DFT results

Formula	Space group	Theory	Remark	Mixing enthalpy (reference states: Sr and La, both in space group Fm-3m) [meV/atom]
Sr₃La	Pm-3m	PET-OMAD-S (machine-learned potential)	doubtful: the cell and its end members may not have kept one structure	223.2